Compound & Space group & System & Functional & Result \\
\hline
tetragonal TiCu & P4/mmm & - & DFT-PBE & magnetic moment 0.46 μB/atom \\
trigonal NbMoSe2S2 & P3m1 & -1% strain applied along the [1-100] axis & PBE+D3(BJ) & volume 19.1 Å³/atom \\